With r2SCAN meta-GGA, we obtain for a dilute Rh dopant in Ti₃Si in P6₃/mmc a Rh solution enthalpy of -1.33 eV, a solution energy of Rh at the solubility limit of 0.67 eV and a ΔV_rel(Rh) of 1.5 Å³.
Calculations on a dilute Rh dopant in Hf₅MoN₆ in C2/m with r2SCAN meta-GGA yield a Rh solution enthalpy of 0.19 eV, a solution energy of Rh at the solubility limit of 0.64 eV and a ΔV_rel(Rh) of 4.4 Å³.
With r2SCAN meta-GGA, we obtain for a dilute Rh dopant in Ni₇PtSi₈ in P1̄ a Rh solution enthalpy of -1.67 eV, a solution energy of Rh at the solubility limit of 0.18 eV and a ΔV_rel(Rh) of -2.4 Å³.
Calculations on a dilute Rh dopant in CoNi₃Si₈ in Pm3̄m with r2SCAN meta-GGA yield a Rh solution enthalpy of -1.76 eV, a solution energy of Rh at the solubility limit of -0.04 eV and a ΔV_rel(Rh) of 8.4 Å³.
With DFT (PBEsol), we obtain for a dilute Rh dopant in ScHfN₂ in R3̄m a Rh solution enthalpy of 2.51 eV, a solution energy of Rh at the solubility limit of 2.72 eV and a ΔV_rel(Rh) of -0.4 Å³.
With r2SCAN meta-GGA, we obtain for a dilute Rh dopant in Hf₅ZrN₆ in C2/m a Rh solution enthalpy of 1.24 eV, a solution energy of Rh at the solubility limit of 1.76 eV and a ΔV_rel(Rh) of 3.3 Å³.
With r2SCAN meta-GGA, we obtain for a dilute Rh dopant in Ti₃C in Immm a Rh solution enthalpy of -0.22 eV, a solution energy of Rh at the solubility limit of 1.78 eV and a ΔV_rel(Rh) of -5.6 Å³.
With r2SCAN meta-GGA, we obtain for a dilute Rh dopant in Sc₂Hf₃N₄ in P3̄m1 a Rh solution enthalpy of 1.07 eV, a solution energy of Rh at the solubility limit of 2.99 eV and a ΔV_rel(Rh) of -6.3 Å³.
With r2SCAN meta-GGA, we obtain for a dilute Rh dopant in MgZr₆Sn in P6̄m2 a Rh solution enthalpy of -0.20 eV, a solution energy of Rh at the solubility limit of 1.61 eV and a ΔV_rel(Rh) of -7.5 Å³.
With r2SCAN meta-GGA, we obtain for a dilute Rh dopant in WRu₃ in P6₃/mmc a Rh solution enthalpy of -0.52 eV, a solution energy of Rh at the solubility limit of -0.03 eV, a ΔV_rel(Rh) of -0.1 Å³ and a binding energy E_b of the Rh–vacancy pair of 0.04 eV.